Task: estimate the scalar-relativistic CCSD(T) result for an isolated pair of neutral He and Nb atoms (lowest electronic state found, relative to the separate atoms) (remark: not checked against measurements).
Answer: interaction energy (0.07 Å apart) 9746.8 eV, interaction energy (0.1 Å apart) 5696.1 eV, interaction energy (0.125 Å apart) 3946.1 eV, interaction energy (0.15 Å apart) 2859.2 eV, interaction energy (0.2 Å apart) 1661.6 eV and interaction energy (0.25 Å apart) 1074.0 eV